Q: What does DFT (PBEsol) give for the band of the antisymmetric Ru-C stretch of CH bonded to two C and Ru (one mode per cell) at the reacting site before the step O-Ru(EtCp)* + N2H4 → O-Ru(NHNH2)* + EtCpH (earlier: Ru(EtCp)(dmpd) binds at O-H and loses dmpd as Hdmpd; dmpd = 2,4-dimethylpentadienyl) on hydroxylated α-cristobalite SiO2(101) (single silanols, 4.9 OH/nm²) (1.6 nm² cell) (remark: another conformer than in r2SCAN+rVV10)?
A: The mean length of the bonds involved in the stretch is 2.081 Å.

Q: What does r²SCAN+rVV10//rev-vdW-DF2 give for the decomposition of Al(CH3)2Cl* to Al(CH3)Cl* + CH3* on Cl-covered Al/Co-terminated CoAl(110) at 6.6 Cl/nm² (0.91 nm² cell) (remark: the same calculation in rev-vdW-DF2 missed its lab check on clean surfaces' barriers; the energy of spin polarization is rev-vdW-DF2's; the program warned about an electronic state; the layer rearranges into a higher form than its reference, and a lower one may exist; the slab's lower magnetic state isn't used; it binds differently on the clean surface)?
A: The coverage-induced shift of the transition-state energy from its clean-surface value, both relative to the gas phase is 1.50 eV.

Q: What does binary-encounter-Bethe (BEB) theory on Hartree-Fock orbitals with an ωB97M-V threshold give for gaseous LuOF (name: fluorooxolutetium) (remark: not checked against measurements)?
A: The Maxwellian-averaged ionization rate coefficient at an electron temperature of 2 eV is 2.7e-16 m³/s, the Maxwellian-averaged ionization rate coefficient at an electron temperature of 3 eV is 1.9e-15 m³/s, the Maxwellian-averaged ionization rate coefficient at an electron temperature of 5 eV is 1e-14 m³/s and the Maxwellian-averaged ionization rate coefficient at an electron temperature of 10 eV is 4.9e-14 m³/s.

Q: What does r²SCAN-D4/SMD//B3LYP-D4 give for the aqueous cleavage of the Si-Si bond of Si(OSiH3)(SiH3)(OH)-SiH3 (a cluster model of silicon with oxygen) by F⁻ (3 further explicit waters, etchant at 1 mol/L, an alternative to the lowest path found, associative path) (remark: this method missed its lab check; rough, as a constrained structure stands in for a saddle)?
A: The overall free-energy barrier ΔG‡ (25 °C, largest climb from the reactants or any earlier minimum) is 41.9 kJ/mol.

Q: What does PBEsol on r²SCAN+rVV10 geometries give for rocksalt MgO with 1 Sc_Mg and 1 Li_Mg per 16 f.u. (lowest arrangement found, stress-free, space group I4/mmm, pseudocubic axes a ≤ b ≤ c) (remark: this method missed its lab check)?
A: The high-frequency dielectric constant along a is 3.30, the b-axis optical permittivity is 3.30 and the high-frequency dielectric constant along c is 3.30.

Q: What does r2SCAN meta-GGA give for C on Al's site in alpha-Al2O3 (space group R-3c) (charge -1)?
A: The distance of the carbon atom from its nominal lattice position is 0.49 Å.

Q: What does HSE06 hybrid DFT give for B on N's site next to B on N's site in h-BN (space group P63/mmc) (at the measured lattice, charge +1, spin 1/2, about Cs symmetry, nucleus: N with 3 B at 1.33 to 1.44 Å, 2.73 Å from the atom with the most spin)?
A: The isotropic part of the nitrogen-14 hyperfine tensor is 3.11 MHz, the dipolar hyperfine coupling T of ¹⁴N (A∥ = A_iso + 2T) is 5.20 MHz, the e²Qq/h (¹⁴N) is -1.12 MHz, the asymmetry parameter η is 0.54, the site spin magnetisation (Voronoi-cell integration) is 0.093 electrons and the s-orbital spin population in the atom's PAW sphere is 0.002 electrons.

Q: What does harmonic transition-state theory on optB88-vdW//rev-vdW-DF2 give for CH3NH2* → CH3NH* + H* on Al/Ru-terminated RuAl(110) (remark: the same calculation in rev-vdW-DF2 missed its lab check on barriers)?
A: The log10 of the forward rate constant in s⁻¹ at 200 °C is 2.6, the log10 of the forward rate constant in s⁻¹ at 300 °C is 4.4, the log10 of the forward rate constant in s⁻¹ at 400 °C is 5.6, the 300 °C reverse rate constant per site at unit coverages, log10(k/s⁻¹) is 2.4 and the log10 of the reactive sticking coefficient at 300 °C is -2.0.

Task: estimate the PBEsol on HSE06 geometries result for Al on Hf's site next to Lu on Hf's site in monoclinic HfO2 (space group P21/c) (charge -1, spin 1/2, about C1 symmetry, nucleus: Hf with 7 O at 2.03 to 2.28 Å, 3.72 Å from the atom with the most spin) (remark: this charge is never the stable one).
Answer: site spin magnetisation (Voronoi-cell integration) 0.001 electrons

Task: estimate the PBE0-D3(BJ) on r²SCAN+rVV10 geometries result for one He atom in a-Y2O3 (at one cell's lowest site, centred 2.35 Å from the nearest atom of the undisturbed glass, closest contact He to Y 2.45 Å) (remark: not checked against measurements; a learned potential made the glass).
Answer: solution energy (relative to the free gas, negative if bound) 0.23 eV

Q: What does r²SCAN+rVV10 give for an m-ZrO2 (111) slab in vacuum (P21/c, 5 cation layers) (at -3% biaxial strain, bare) (remark: not checked against measurements)?
A: The tensile surface stress along the 7.11 Å in-plane lattice vector (compression negative) is 7.87 N/m and the surface stress perpendicular to the 7.11 Å cell edge (tensile positive) is 3.68 N/m.

Task: estimate the HISS result for interstitial O in amorphous In-Ga-Zn oxide (In:Ga:Zn = 1:4:1) (at a site where it rests at charge 0 as a peroxide ion, with O bonded to Ga at 1.94 Å, In at 2.22 Å, and O bonded to Ga at 1.93 Å, Ga at 2.27 Å, Fermi level at the conduction band minimum, against ½O2) (remark: a learned potential made the glass; not checked against measurements, and a related check on crystals missed; one site in one model).
Answer: energy required to form the defect in charge state 0 1.36 eV and energy required to form the defect in charge state -2 -3.11 eV

Q: What does RPBE//rev-vdW-DF2 give for the reaction HfH(cyclo[CCHCHCHCH])(Cp)* → HfH(Cp)* + cyclo[CCHCHCHCH]* on Hf/N-terminated HfN(100) (remark: the saddle has no imaginary mode on a rigid slab)?
A: The activation barrier relative to the adsorbed reactant is 1.78 eV.

Q: What does r2SCAN meta-GGA give for cleavage through a sheet of Cr on Ta sites in the (10-10) plane of TaN (space group P-6m2) (WC-type structure, 2.95 Cr per nm² or 1 per 4 primitive cells of the plane, neutral cell, cut between atomic planes 1.70 Å apart, with N outermost on one side and Ta on the other) (remark: not checked against measurements; r2SCAN probably overstates the clean faces' magnetism; the clean faces are a reconstruction, which may need heat to form)?
A: The E_seg per Cr atom (bulk → relaxed cleavage surface, negative values weaken cohesion) is -0.42 eV, the relative change in relaxed W_sep vs. the pure crystal is -4.8 % and the Griffith work of fracture after relaxation (both fracture surfaces together) is 3.97 J/m2.

Task: estimate the harmonic transition-state theory on r²SCAN+rVV10//rev-vdW-DF2 result for the reaction Al(CH3CH(CH2)CH3)3* → Al(CH3CH(CH2)CH3)2* + CH3CH(CH2)CH3* on Al/Ni-terminated NiAl(110) precovered with 1.2 iPr-amd per nm² (1.64 nm² cell, iPr-amd: N,N'-diisopropylacetamidinate) (remark: the same calculation in rev-vdW-DF2 missed its lab check on clean surfaces' barriers; getting through the layer probably has a higher barrier; may be too fast, as any rise to the separated fragments isn't counted).
Answer: log10 of the reactive sticking coefficient at 300 °C, neglecting site blocking by the layer -5.3

Q: What does rev-vdW-DF2 give for the conversion of Mo(NH2)Cl5* and H* to Mo(NH2)Cl4* and HCl* on the mixed Mo–N termination of β-Mo2N(001) (remark: this method missed its lab check; a much lower path may exist; only an estimate, as no saddle converged)?
A: The activation barrier from reactants adsorbed at infinite separation is 1.35 eV.

Task: estimate the PW6B95-D3(BJ)//ωB97X-D3(BJ) result for the gas-phase reaction MoH2Cp2 + Si(OOH)(OSiH3)3 → MoH(OOSi(OSiH3)3)Cp2 + H2 (second reactant: a molecular model of a hydroperoxide; surface modeled: silica) (remark: not checked against measurements; another of the model's groups binds in the highest saddle, which may lie too low).
Answer: enthalpy of the singlet transition state relative to the separated reactants at 298 K 111.2 kJ/mol

Task: estimate the r2SCAN meta-GGA result for a (100) slab of germanium (Ge) (space group No. 227) (19.9 Å slab, relaxed in the 1×1 cell, cut between atomic planes 1.42 Å apart) (remark: on a k-mesh that may miss the band edges).
Answer: computed slab Eg (incl. surface states) 0.00 eV

Task: estimate the HSE06 hybrid DFT result for a Ru-for-Si substitution (Ru_Si) in 4H-silicon carbide (space group No. 186) (on the hexagonal site of Si, net spin 0 μB at charge 0 and 1 μB at charge -1) (remark: such energies were too low in their lab check).
Answer: vertical photoluminescence energy for electron capture at charge 0 0.15 eV, vertical optical ionization energy, electron to the conduction band, initial charge state -1 0.72 eV, vertical emission energy for recombination of a valence band hole with the defect in charge state -1 2.42 eV and E_opt (vertical), hole photoionization to the valence band from charge 0 2.99 eV

Task: estimate the r2SCAN meta-GGA result for a Ga atom (neighbours O at 1.86, 1.87, 1.90 and 1.99 Å; nearest metal Zn at 3.14 Å) in amorphous oxide with a metal composition of In:Ga:Zn = 3:1:1 (defect-free, quenched sample 8) (remark: not checked against measurements; a learned potential made the glass).
Answer: initial-state Ga 1s core-level binding energy shift relative to the Ga average in the defect-free film 0.02 eV

Q: What does r²SCAN molecular dynamics give for one impact of a neutral 50 eV Ar atom on pristine W(110) (incident along the normal, aimed at a point 0.1 Å from the middle of the widest gap between the top atoms, on a line that passes 1.57 Å from W at the top and 1.73 Å from W at the top, slab at 0 K) (remark: one trajectory, not a mean)?
A: The maximum depth d_max of Ar below the topmost host atom (negative above it) is 0.86 Å, the minimum projectile–W distance along the trajectory is 1.48 Å and the max. recoil KE of any W slab atom is 13.71 eV.

Task: estimate the r²SCAN+rVV10 result for PhNH2 on bare Ru(10-10) (coverage 1.09 per nm², intact).
Answer: adsorbate charge state from Bader charge analysis (net charge, electron gain negative) -0.43 e and adsorbate-induced work function change -1.39 eV

Q: What does LAK on r²SCAN geometries give for MgZnO2 (Pmc21) with 6.25% of the O sites occupied by F (2.6×10²¹ cm⁻³) (ordered alloy, periodic array of neutral dopants, site beside 2 Mg and 2 Zn, at the undoped r2SCAN lattice, site symmetry m, no spin-orbit coupling) (remark: not checked against measurements; another form is close in energy, and other methods may prefer it)?
A: The EF − E_CBM of the pure host at equal electron concentration with a homogeneous compensating background charge is 1.561 eV.

Task: estimate the r2SCAN meta-GGA result for an O vacancy near the interface of GeO2 on Ge(111) (4.7 Å into the amorphous GeO2 from interface 1, at a site bonded to 2 Ge) (remark: one site in one model; shallow levels aren't counted).
Answer: single stable charge state over the full range of EF in the Ge gap 0.00 e

Task: estimate the r2SCAN meta-GGA result for platinum dialuminide (PtAl2) (space group No. 225) (fluorite-type structure, in shear on (111) along [1-10], other stresses relaxed).
Answer: relative volume change at 1.4% shear strain 0.0 %, relative volume change at 3.5% shear strain 0.0 %, relative volume change at 7% shear strain 0.0 % and relative volume change at 8.8% shear strain -0.1 %

Task: estimate the r2SCAN meta-GGA result for a defect pair of a C-for-N substitution and a Ge-for-Si substitution (C_N–Ge_Si) in beta-silicon nitride (space group No. 176) (in its lowest form at each charge) (remark: the supercell may bias an open shell's anisotropy; not checked against measurements).
Answer: algebraically smallest eigenvalue of Pij, the elastic dipole tensor, in the 0 charge state (positive if the crystal expands) 7.4 eV, intermediate eigenvalue of the elastic dipole tensor in charge state 0 (positive for lattice expansion) 14.2 eV and P1 in the 0 charge state (elastic dipole principal values ordered P1 ≥ P2 ≥ P3, positive for dilatation of the crystal) 15.6 eV

Task: estimate the rev-vdW-DF2 + harmonic transition-state theory result for F migration (outward) at Mo3Si(110) (Si termination) (the most weakly bound atom of an adsorbed layer of 10.3 F atoms/nm² (7 per cell), with the others left on the surface, from its most stable site up to 2.15 Å deep to that on the surface) (remark: not checked against measurements; the saddle leads to a state with another adatom moved).
Answer: log₁₀ k (T = 200 °C, k in s⁻¹) 10.7, log₁₀ k (T = 300 °C, k in s⁻¹) 11.1 and log₁₀ k (T = 400 °C, k in s⁻¹) 11.4

Q: What does PBE0-D3(BJ)//ωB97X-D3(BJ) give for the gas-phase dissociative ionization e⁻ + NbO(OH)(OiPr)2 → NbO(OH)(OiPr) + OiPr⁺ (rearranged) + 2 e⁻ (remark: not checked against measurements)?
A: The thermochemical threshold Eth(0 K) is 10.25 eV.

Task: estimate the ωB97M-V/SMD//B3LYP-D4 result for aqueous acidic Si–N hydrolysis in a silicon nitride cluster model (ring SiF2NH(SiH2NH), site SiF2-NH, acid H3O⁺) (3 further explicit waters, etchant at 1 mol/L, direct path with no adduct) (remark: this method missed its lab check; rough, as its top isn't a saddle; ωB97M-V's Si-N barriers are far below those from measured etch rates).
Answer: overall free-energy barrier ΔG‡ (25 °C, largest climb from the reactants or any earlier minimum) 40.3 kJ/mol, log10 of the reaction rate per bond in 1/s from the Eyring equation at 25 °C with 1 M etchant 5.7 and per-bond log_10(k_TST/L mol⁻¹ s⁻¹) at 25 °C in the dilute limit 5.7

Task: estimate the r2SCAN meta-GGA result for an In atom (bonded to 5 O and 1 H; to 6 O without the defect; 1.87 Å from the defect) at interstitial H (charge -1; as H on metal; nearest metals Zn at 1.6 Å, In at 1.9 Å, Ga at 2.5 Å, Ga at 3.0 Å and Ga at 3.4 Å) in amorphous oxide with a metal composition of In:Ga:Zn = 1:1:2 (remark: such values missed their lab check, which had only other elements; a learned potential made the glass; usually not the lowest form at this charge; includes a lasting rearrangement of the glass).
Answer: C_Q (e²qQ/h) of ¹¹⁵In -192 MHz and electric field gradient asymmetry parameter 0.67

Task: estimate the RPBE//r²SCAN+rVV10 result for the initially bare monoclinic WO3 (001) surface after exchanging 2.8 O nm⁻² for 2 Cl apiece (1.08 nm² cell).
Answer: shift of the vacuum level from the unmodified surface, relative to the potential deep in the slab 0.42 eV

Task: estimate the rev-vdW-DF2 with HSE06 band edges result for Ni in an interstitial position (Ni_i) in GaAlSb2 (space group No. 115) (an ordered alloy, with the pure elements as reservoirs) (remark: a lower state may be missing; not checked against measurements).
Answer: defect formation enthalpy with the Fermi energy at midgap 1.17 eV and defect charge state q (EF at midgap) 0.00 e